DFT results

We ran PET-MAD-S 1.6 (machine-learned potential) on Pb(Ge) in HfRu2Ge (Fm-3m, #225) (1-in-8 replacement) and found that its substitution energy is 1.61 eV. We ran PET-OMAD-S (machine-learned potential) on In substituting for Pd (site 3 of 4) in Nb2PtPd9 (P4/mmm) (1 in 18) and found that its substitution energy is 1.25 eV. We ran r2SCAN+D3(BJ) on Si(N) (site 1 of 3) in Ga3AlN3P (Pm, #6) (1-in-12 replacement) and found that its substitution energy is 4.25 eV. We ran r2SCAN+rVV10+SOC on Br(Cl) in Ac2NOCl (P3m1, #156) (1-in-9 replacement) (remark: doubtful: it includes the strain energy of another functional's geometry) and found that its substitution energy is 0.43 eV. When Se(Te) in Ga4SnSb2Te (I-42m, #121) (1-in-4 replacement) is calculated with optB88-vdW (remark: doubtful: it includes the strain energy of another functional's geometry), the substitution energy is -0.26 eV. We ran optPBE-vdW on Pd substituting for Al in Ti5Al2C3 (R-3m) (1 in 8) (remark: doubtful: it includes the strain energy of another functional's geometry) and found that its substitution energy is 0.38 eV. When Rb(Ba) (12-fold site) in Ba4As (R-3m, #166) (1-in-28 replacement) is calculated with PET-OMat-S (machine-learned potential), the substitution energy is 0.02 eV. We ran LDA on Pb(Al) (site 4 of 5) in La2AgAl7 (P4mm, #99) (1-in-28 replacement) (remark: doubtful: it includes the strain energy of another functional's geometry) and found that its substitution energy is 1.05 eV. We ran r²SCAN on Sb substituting for Ca in Sr2CaO3 (Fddd) (1 in 4) (remark: doubtful: two programs disagree under PBEsol) and found that its substitution energy is 6.73 eV. We ran SevenNet-0 (machine-learned potential) on Cr(V) in A15 V3Co (1-in-24 replacement) and found that its substitution energy is -0.05 eV. We ran HSE on Ge(P) in rock-salt indium monophosphide (1-in-16 replacement) and found that its substitution energy is 0.82 eV. When Sb(In) (6-fold site) in In3Se4 (R-3m, #166) (1-in-12 replacement) is calculated with rVV10, the substitution energy is 0.86 eV. When P(Ge) (site 2 of 8) in Ge2Si (P1, #1) (1-in-16 replacement) is calculated with GGA-PBEsol (remark: doubtful), the substitution energy is 0.22 eV. We ran PET-MAD-S 1.6 (machine-learned potential) on Sc substituting for Zr in ZrAl3 (C2/m) (1 in 8) and found that its substitution energy is 0.35 eV. We ran SevenNet-l3i5 (machine-learned potential) on Re substituting for Ru in layered perovskite Sr2RuO4 (I4/mmm) (1 in 5) and found that its substitution energy is -1.98 eV. We ran GGA-PBEsol on Sn(Al) in CaScAu4Al2 (R-3m, #166) (1-in-8 replacement) and found that its substitution energy is 0.19 eV.